Calculations on MoOF4 adsorbed on a full inhibitor layer of bis(dimethylamino)dimethylsilane (bound by SiMe2(NMe2)2 + H* → SiC4H12N* + C2H7N; 2.1 per nm²) on amorphous SiO$_2$ with 4.1 OH per 100 Å² of surface (1.45 nm² supercell) with HSE06-D3(BJ)//r²SCAN+rVV10 (remark: not checked against measurements; one patch of a glass that a learned potential made; the slab has a lower form) yield a molecular adsorption energy (negative if bound) of -0.97 eV.
With r²SCAN+rVV10, we obtain for Mo(CO)6 adsorbed on a full inhibitor layer of CF3COOH (bound by CF3COOH → C2OF3* + O* + ½ H2; 3.9 per nm²) on clean (110) surface of molybdenum (1.54 nm² supercell) (remark: not checked against measurements) a molecular adsorption energy (negative if bound) of -0.65 eV.
With rev-vdW-DF2//r²SCAN+rVV10, we obtain for trichloro(cyclopentadienyl)hafnium adsorbed on a full inhibitor layer of bis(dimethylamino)dimethylsilane (bound by SiMe2(NMe2)2 + H* → SiC4H12N* + C2H7N; 1.7 per nm²) on amorphous HfO$_2$ with 6.7 OH per 100 Å² of surface (1.19 nm² supercell) (remark: not checked against measurements; one patch of a glass that a learned potential made) a molecular adsorption energy (negative if bound) of -0.49 eV.
With rev-vdW-DF2//r²SCAN+rVV10, we obtain for MoF6 adsorbed on a full inhibitor layer of ethanol (bound by EtOH + OH* → C2H5O* + H2O; 5.4 per nm²), less one molecule per cell, on amorphous Al2O3 with 7.2 OH per nm² (1.11 nm² cell) (remark: not checked against measurements; one patch of a glass that a learned potential made; the slab has a lower form) a molecular adsorption energy (negative if bound) of -0.71 eV.
With optB88-vdW//r²SCAN+rVV10, we obtain for HfCl4 adsorbed on Ru(0001) with 1 ML of H in fcc hollow sites (1.01 nm² supercell) (remark: not checked against measurements) a molecular adsorption energy (negative if bound) of -0.54 eV.
With r²SCAN+rVV10, we obtain for MoF6 adsorbed on a full inhibitor layer of acetylacetone (enol) (bound by Hacac → C5H7O2* + ½ H2; 2.7 per nm²), less one molecule per cell, on clean (110) surface of tungsten (1.48 nm² supercell) (remark: not checked against measurements) a molecular adsorption energy (negative if bound) of -3.96 eV.
With r²SCAN+rVV10, we obtain for bis(ethylcyclopentadienyl)ruthenium adsorbed on a full inhibitor layer of iodoethane (bound by EtI → C2H5* + I*; 2.7 per nm²) on bare Cu(111) (1.48 nm² cell) (remark: not checked against measurements) a molecular adsorption energy (negative if bound) of -0.73 eV.
With r²SCAN+rVV10, we obtain for MoCl5 adsorbed on a full inhibitor layer of benzoic acid (bound by PhCOOH + NH2* → C7H5O2* + NH3; 4.3 per nm²) on a-Si$_3$N$_4$ slab terminated by NH$_2$ (4.3 nm⁻²) and NH (4.3 nm⁻²) (1.16 nm² supercell) (remark: not checked against measurements; one patch of a glass that a learned potential made; the slab has a lower form) a molecular adsorption energy (negative if bound) of -0.66 eV.